Calculated properties

Pd15P2 (R-3) by r²SCAN → critical temperature for superconductivity with Coulomb parameter μ* = 0.10 0.00 K, critical temperature for superconductivity with Coulomb parameter μ* = 0.16 0.00 K
rhombohedral carbonyl sulphide (COS) (R3m, rhombohedral) by r2SCAN+rVV10 and r2SCAN → largest thickness-shear coupling k² 1.8 %, maximum e_31,f of a clamped film 0.04 C/m², maximum piezoelectric energy-harvesting figure of merit (FOM) 0.1 GPa
rhombohedral Fe3ZnC (R-3m, rhombohedral) by r²SCAN → percent expansion of the a axis for 1% volume expansion 0.29, axial strain ε_c (%) at a volume strain of 1% 0.42
La4Cu6MnS10 (P-1) by r²SCAN → mean phonon frequency ⟨ω⟩ for La atoms 108 cm⁻¹, mean phonon frequency ⟨ω⟩ for Cu atoms 113 cm⁻¹, mean phonon frequency ⟨ω⟩ for Mn atoms 110 cm⁻¹, mean phonon frequency ⟨ω⟩ for S atoms 233 cm⁻¹
tetragonal Tl2HgSnTe4 (I-42m, tetragonal) by HSE06 + SOC → undoped electrical conductivity over relaxation time along the a axis at room temperature 0.0012 ×10¹⁸ per Ω m s, undoped electrical conductivity over relaxation time along the a axis at 600 K 0.12 ×10¹⁸ per Ω m s, undoped electrical conductivity over relaxation time along the a axis at 900 K 0.73 ×10¹⁸ per Ω m s, intrinsic c-axis conductivity normalised by the relaxation time τ at room temperature 0.0012 ×10¹⁸ per Ω m s, intrinsic c-axis conductivity normalised by the relaxation time τ at 600 K 0.12 ×10¹⁸ per Ω m s, intrinsic c-axis conductivity normalised by the relaxation time τ at 900 K 0.76 ×10¹⁸ per Ω m s
monoclinic La3NTe3 (C2/m, monoclinic) by r2SCAN and r2SCAN+rVV10 → high-frequency dielectric constant 8.14, ionic contribution to the dielectric constant 15.0, refraction index 2.85, double refraction 0.128, below-bandgap Fresnel reflectance 0.231, high-frequency polarizability α_∞ 37.1 Å³ per formula unit
monoclinic Y2ScIn3Te6 (C2/m, monoclinic), negative charge carriers (e⁻) by r2SCAN + SOC (remark: The undoped crystal's own electrons and holes change the coefficient by 10 μV/K or more up to 10²⁰ per cm³ at 300 K, up to 10²¹ at 600 K and up to 10²¹ at 900 K, and the second set's often at heavier doping and lower temperature too. Those values hang on the overlap, and on giving electrons and holes the same relaxation time. r2SCAN can close a real gap. HSE06 gives these bands no gap) → max. power factor/τ (Seebeck magnitude ≥ 100 μV/K, T = 300 K) 15 ×10¹⁰ W/(m K² s)
orthorhombic RbLi(NH2)2 (Pnma, orthorhombic) by r2SCAN+rVV10 → Rb root mean square displacement (1D RMSD) at 0 K 0.054 Å, Li root mean square displacement (1D RMSD) at 0 K 0.085 Å, N root mean square displacement (1D RMSD) at 0 K 0.076 Å, H root mean square displacement (1D RMSD) at 0 K 0.163 Å
triclinic ordered Ga1.75Al0.25O3 (P-1, triclinic), holes by r2SCAN + SOC → 600 K Seebeck coefficient when doped to 1e+18 carriers per cubic centimeter 800 μV/K, 600 K Seebeck coefficient when doped to 1e+19 carriers per cubic centimeter 602 μV/K, 600 K Seebeck coefficient when doped to 1e+20 carriers per cubic centimeter 404 μV/K, 600 K Seebeck coefficient when doped to 1e+21 carriers per cubic centimeter 209 μV/K
monoclinic Cu2Al2TeSe3 (C2, monoclinic), at 300 K by r²SCAN → phonon frequency below which 50% of the heat is carried 29 cm⁻¹, phonon frequency below which 90% of the heat is carried 66 cm⁻¹
pyrite-type SiN2 by r²SCAN → hole Fröhlich mass 0.92 m_0, Frohlich mass (electron) 0.72 m_0
orthorhombic AgAlSeS (I2_12_12_1, orthorhombic) by r²SCAN → average self-force constant of Ag 44 N/m, average self-force constant of Al 185 N/m, average self-force constant of Se 142 N/m, average self-force constant of S 149 N/m